First-principles data

[DD-PBE0 on HSE06 geometries] monoclinic HfO2, Ti-Zr pair (Ti_Hf–Zr_Hf), charge +1, spin 1/2, about C1 symmetry, nucleus: O with 3 Hf at 2.15 to 2.24 Å and 1 Ti at 2.24 Å, 2.83 Å from the atom with the most spin: ¹⁷O isotropic hyperfine coupling constant = -3.14 MHz, ¹⁷O anisotropic HFCC A_aniso (A∥ = A_iso + 2A_aniso) = -3.41 MHz, ¹⁷O NQCC = -1.66 MHz, atomic spin population (Voronoi partitioning) = 0.018 electrons
[PBEsol on HSE06 geometries] θ-Al2O3 (C2/m), Mg on Al's site next to a vacancy of Al, charge -1, spin 3/2, on the Al site with 4 O at a mean 1.77 Å and the Al site with 6 O at a mean 1.93 Å, about Cs symmetry, nucleus: O with 3 Al at 1.92 to 1.94 Å, 1 Mg at 2.13 Å and 1 O at 2.17 Å, 3.4 Å from the atom with the most spin (remark: the ground state is unsure): ¹⁷O isotropic hyperfine coupling constant = -7.51 MHz, ¹⁷O anisotropic HFCC A_aniso (A∥ = A_iso + 2A_aniso) = -22.0 MHz, ¹⁷O NQCC = -5.32 MHz, atomic spin population (Voronoi partitioning) = 0.408 electrons